Simulation summary

SrPtGa (P6₃/mmc, hexagonal) by r2SCAN => imaginary part of the dielectric constant due to interband transitions at 3 eV 4.7, imaginary part of the dielectric constant due to interband transitions at 5 eV 3.5
Y₄GeSiS₂ (I4̄m2, tetragonal) by r2SCAN => imaginary part of the dielectric constant due to interband transitions at 0.5 eV 19, imaginary part of the dielectric constant due to interband transitions at 0.75 eV 17, imaginary part of the dielectric constant due to interband transitions at 1 eV 16, imaginary part of the dielectric constant due to interband transitions at 1.25 eV 14, imaginary part of the dielectric constant due to interband transitions at 1.5 eV 13, imaginary part of the dielectric constant due to interband transitions at 2 eV 9.4
La₂ZrRh₄Ge₃ (P4̄m2, tetragonal) by r2SCAN => imaginary part of the dielectric constant due to interband transitions at 0.5 eV 38, imaginary part of the dielectric constant due to interband transitions at 0.75 eV 42, imaginary part of the dielectric constant due to interband transitions at 1 eV 31, imaginary part of the dielectric constant due to interband transitions at 1.25 eV 25, imaginary part of the dielectric constant due to interband transitions at 1.5 eV 17, imaginary part of the dielectric constant due to interband transitions at 2 eV 17
Sr₂IrO₃ (Immm, orthorhombic) by r2SCAN => imaginary part of the dielectric constant due to interband transitions at 0.5 eV 0.27, imaginary part of the dielectric constant due to interband transitions at 0.75 eV 0.89, imaginary part of the dielectric constant due to interband transitions at 1 eV 0.60, imaginary part of the dielectric constant due to interband transitions at 1.25 eV 0.46, imaginary part of the dielectric constant due to interband transitions at 1.5 eV 0.46, imaginary part of the dielectric constant due to interband transitions at 2 eV 2.2
L12 TiIr₃ by r2SCAN => imaginary part of the dielectric constant due to interband transitions at 3 eV 40, imaginary part of the dielectric constant due to interband transitions at 5 eV 8.0
Zr3IrAu2Al3 (P-62m) by r2SCAN => imaginary part of the dielectric constant due to interband transitions at 3 eV 12, imaginary part of the dielectric constant due to interband transitions at 5 eV 9.5
TiCoRhAl (F4̄3m, cubic) by r2SCAN => imaginary part of the dielectric constant due to interband transitions at 3 eV 27, imaginary part of the dielectric constant due to interband transitions at 5 eV 10
MgIr₄Si₆ (I4̄2m, tetragonal) by r2SCAN => imaginary part of the dielectric constant due to interband transitions at 0.5 eV 14, imaginary part of the dielectric constant due to interband transitions at 0.75 eV 17, imaginary part of the dielectric constant due to interband transitions at 1 eV 16, imaginary part of the dielectric constant due to interband transitions at 1.25 eV 9.7, imaginary part of the dielectric constant due to interband transitions at 1.5 eV 8.5, imaginary part of the dielectric constant due to interband transitions at 2 eV 7.9
CaAu2In (Fm-3m) by r2SCAN => imaginary part of the dielectric constant due to interband transitions at 3 eV 2.5, imaginary part of the dielectric constant due to interband transitions at 5 eV 6.3
SrCaNi₈Sn₄ (I422, tetragonal) by r2SCAN => imaginary part of the dielectric constant due to interband transitions at 0.5 eV 66, imaginary part of the dielectric constant due to interband transitions at 0.75 eV 41, imaginary part of the dielectric constant due to interband transitions at 1 eV 28, imaginary part of the dielectric constant due to interband transitions at 1.25 eV 21, imaginary part of the dielectric constant due to interband transitions at 1.5 eV 16, imaginary part of the dielectric constant due to interband transitions at 2 eV 9.1
Fe₂CuGe₂ (Pmma, orthorhombic) by r2SCAN => imaginary part of the dielectric constant due to interband transitions at 0.5 eV 36, imaginary part of the dielectric constant due to interband transitions at 0.75 eV 33, imaginary part of the dielectric constant due to interband transitions at 1 eV 30, imaginary part of the dielectric constant due to interband transitions at 1.25 eV 28, imaginary part of the dielectric constant due to interband transitions at 1.5 eV 24, imaginary part of the dielectric constant due to interband transitions at 2 eV 24
TiRuIrPt (Pmmm, orthorhombic) by r2SCAN => imaginary part of the dielectric constant due to interband transitions at 3 eV 34, imaginary part of the dielectric constant due to interband transitions at 5 eV 7.9
Ta2NiTe5 (Cmcm) by r2SCAN+rVV10 => imaginary part of the dielectric constant due to interband transitions at 0.5 eV 11, imaginary part of the dielectric constant due to interband transitions at 0.75 eV 10, imaginary part of the dielectric constant due to interband transitions at 1 eV 15, imaginary part of the dielectric constant due to interband transitions at 1.25 eV 16, imaginary part of the dielectric constant due to interband transitions at 1.5 eV 14, imaginary part of the dielectric constant due to interband transitions at 2 eV 12
Ni₃Al₁₅Ge₄ (Im3̄m, cubic) by r2SCAN => imaginary part of the dielectric constant due to interband transitions at 0.5 eV 39, imaginary part of the dielectric constant due to interband transitions at 0.75 eV 39, imaginary part of the dielectric constant due to interband transitions at 1 eV 40, imaginary part of the dielectric constant due to interband transitions at 1.25 eV 55, imaginary part of the dielectric constant due to interband transitions at 1.5 eV 52, imaginary part of the dielectric constant due to interband transitions at 2 eV 42
Sr2Pt4Ge3P (P-4m2) by r2SCAN => imaginary part of the dielectric constant due to interband transitions at 3 eV 6.8, imaginary part of the dielectric constant due to interband transitions at 5 eV 6.3
CuIn₂Se₄ (C2/m, monoclinic) by r2SCAN+rVV10 => imaginary part of the dielectric constant due to interband transitions at 3 eV 8.9, imaginary part of the dielectric constant due to interband transitions at 5 eV 8.4
LaRuGa₃ (Pm3̄m, cubic) by r2SCAN => imaginary part of the dielectric constant due to interband transitions at 3 eV 17, imaginary part of the dielectric constant due to interband transitions at 5 eV 9.0
La2Cu3Si5 (Ibam) by r2SCAN => imaginary part of the dielectric constant due to interband transitions at 0.5 eV 59, imaginary part of the dielectric constant due to interband transitions at 0.75 eV 48, imaginary part of the dielectric constant due to interband transitions at 1 eV 37, imaginary part of the dielectric constant due to interband transitions at 1.25 eV 33, imaginary part of the dielectric constant due to interband transitions at 1.5 eV 29, imaginary part of the dielectric constant due to interband transitions at 2 eV 24
Ti₂Pd₃Au₄ (C2/m, monoclinic) by r2SCAN => imaginary part of the dielectric constant due to interband transitions at 0.5 eV 49, imaginary part of the dielectric constant due to interband transitions at 0.75 eV 32, imaginary part of the dielectric constant due to interband transitions at 1 eV 30, imaginary part of the dielectric constant due to interband transitions at 1.25 eV 32, imaginary part of the dielectric constant due to interband transitions at 1.5 eV 29, imaginary part of the dielectric constant due to interband transitions at 2 eV 27
Rh₆AuGa₅ (Cmmm, orthorhombic) by r2SCAN => imaginary part of the dielectric constant due to interband transitions at 0.5 eV 30, imaginary part of the dielectric constant due to interband transitions at 0.75 eV 26, imaginary part of the dielectric constant due to interband transitions at 1 eV 23, imaginary part of the dielectric constant due to interband transitions at 1.25 eV 23, imaginary part of the dielectric constant due to interband transitions at 1.5 eV 23, imaginary part of the dielectric constant due to interband transitions at 2 eV 19
Y2GeP (Cmcm) by r2SCAN => imaginary part of the dielectric constant due to interband transitions at 0.5 eV 18, imaginary part of the dielectric constant due to interband transitions at 0.75 eV 14, imaginary part of the dielectric constant due to interband transitions at 1 eV 12, imaginary part of the dielectric constant due to interband transitions at 1.25 eV 12, imaginary part of the dielectric constant due to interband transitions at 1.5 eV 14, imaginary part of the dielectric constant due to interband transitions at 2 eV 9.6
Y₃Au₄In₂ (Amm2, orthorhombic) by r2SCAN => imaginary part of the dielectric constant due to interband transitions at 0.5 eV 54, imaginary part of the dielectric constant due to interband transitions at 0.75 eV 32, imaginary part of the dielectric constant due to interband transitions at 1 eV 24, imaginary part of the dielectric constant due to interband transitions at 1.25 eV 22, imaginary part of the dielectric constant due to interband transitions at 1.5 eV 25, imaginary part of the dielectric constant due to interband transitions at 2 eV 20
Nb₂IrGa (Pmmm, orthorhombic) by r2SCAN => imaginary part of the dielectric constant due to interband transitions at 3 eV 22, imaginary part of the dielectric constant due to interband transitions at 5 eV 13
La₄Au₂N (Cmce, orthorhombic) by r2SCAN => imaginary part of the dielectric constant due to interband transitions at 3 eV 5.4, imaginary part of the dielectric constant due to interband transitions at 5 eV 6.9